Calculated properties

compound & symmetry & theory & surface formation energy [J m⁻²] \\
\hline
(100) monoclinic Bi6O8S surface & C2/m & r2SCAN & 0.05 \\